formula	system	functional	remark	result
amorphous InGaZnO_x (In/Ga/Zn molar ratio 5/1/3)	O atom (neighbours Ga at 1.97 Å (which has 6 O), In at 2.10 Å (6 O), In at 2.11 Å (6 O), In at 2.40 Å (5 O)), sample 4, generated by quenching, no defect introduced, smeared by 1 eV, energy axis anchored to the peak position measured for ZnO	r²SCAN with half a core hole	such values missed their lab check; a learned potential made the glass	onset of the O K-edge absorption (where the cross-section reaches 0.25 Mb) 531.77 eV; centroid of the O K-edge absorption (over 528 to 548 eV) 538.80 eV; peak energy of the O K-edge absorption (1st of 2 peaks) 534.1 eV; peak energy of the O K-edge absorption (2nd of 2 peaks) 540.2 eV
GeClI⁻ formation by electron attachment to gas-phase GeCl2I with loss of a neutral chlorine atom	-	r²SCAN-D4//ωB97X-D3(BJ)	not checked against measurements	thermochemical threshold energy at 0 K 0.52 eV
gas-phase reaction MoOCl⁻ → MoO + Cl⁻	-	ωB97M-V//ωB97X-D3(BJ)	not checked against measurements; a ground state's spin is unsure	dissociation energy at 0 K 2.68 eV
GaEt3 adsorbed on bare wurtzite ZnO(10-10)	coverage 0.75 per nm², intact	ωB97M-V//r²SCAN+rVV10	not checked against measurements	adsorption energy (negative if bound) -2.13 eV